formula, space group, case, method, result
trigonal PbSnTeO6, "P-31c, No. 163", -, Boltzmann equation in r2SCAN, "relative coherence contribution to the lattice thermal conductivity at 300 K (BTE, r2SCAN) 5.97 %; ratio of κ_L in the most conductive direction to that in the least conductive at 300 K (Boltzmann transport, r²SCAN) 2.25; lowest directional κ_L at 300 K (r2SCAN, phonon BTE) 2.12 W/m-K; ⟨Γ/ω⟩ (phonon BTE, r2SCAN, 300 K) 1.29 %; average lattice thermal conductivity at 300 K (r2SCAN) 3.88 W/m-K"
orthorhombic TiMoAs2, "Pmc2_1, No. 26", -, "r2SCAN, with independent particles", k_film(365 nm) 2.28; index of refraction of the film at 365 nm 3.12
orthorhombic BaMg5Sn2, "Immm, No. 71", -, "Eliashberg theory (on r2SCAN's linear response, with PBEsol's spin-orbit correction)", "Sommerfeld constant from r2SCAN with any spin-orbit coupling correction included 6.21 mJ/(mol K²); anisotropic Eliashberg Tc with the r2SCAN functional (incl. SOC correction, if any) 0.0 K; λ_e-ph 0.28; superconducting critical temperature T_c from the isotropic Eliashberg equations 0.0 K; electron–phonon coupling constant times mean square phonon energy (r2SCAN, including any spin–orbit correction) 91 meV²; logarithmic moment ω_log of the Eliashberg spectral function at the r2SCAN level, after any spin-orbit correction 14.2 meV"
NbTe4Br, C2/c, -, r2SCAN+rVV10, modulus of elasticity in shear 11 GPa; modulus of elasticity 28 GPa
rhombohedral Sr7Sn(BO3)6, "R-3, No. 148", -, r2SCAN, theoretical band gap E_g 4.57 eV
SrCu2SiSe4, I222, -, r2SCAN, mass per unit volume 4.92 g/cm3; decomposition energy (negative if stable) 44 meV/atom; E_coh 3.89 eV/atom
(10-14)-oriented rhombohedral Sc2AsSe surface, "R-3m, No. 166", -, r2SCAN, workfunction 3.29 eV
rhombohedral InF3, "R-3c, No. 167", -, HSE06, BTE-calculated κ_latt in the direction of easiest heat flow at 300 K (DFT-HSE06) 3.49 W/m-K
(10-1)-oriented monoclinic Pt3Si surface, "C2/m, No. 12", -, r2SCAN, γ_surf 1.58 J m⁻²
Zn2As2O7, C2/m, -, r2SCAN, mass per unit volume 4.98 g/cm3; decomposition energy (negative if stable) 14 meV/atom; E_coh 4.03 eV/atom
triclinic Zr3SnO8, "P1, No. 1", -, "Meep, on r2SCAN with the gap of HSE06", polarization extinction ratio (PER) of the wire grid at 193 nm 13.4 dB; wire-grid transmittance T at λ = 193 nm 20 %
Y2In, P63/mmc, (10-12) surface, r2SCAN+rVV10, workfunction 3.52 eV